crystal; theory; log10 of the free hole concentration p in cm⁻³; log10 of the compensating charge concentration in cm⁻³; chemical potential excess over saturation [eV]
10^20.2 cm⁻³ Al-doped 4H-SiC from growth at 2000 °C and anion share 1; r2SCAN; 19.77; 15.68; -0.281